{"formula": "CoSn2", "sg": "C2/m", "xc": "r²SCAN", "elastic constant (C11) [GPa]": 91.3, "elastic constant (C12) [GPa]": 29.4, "elastic constant (C13) [GPa]": 31.3, "elastic constant (C22) [GPa]": 100, "elastic constant (C23) [GPa]": 36.4, "elastic constant (C33) [GPa]": 197}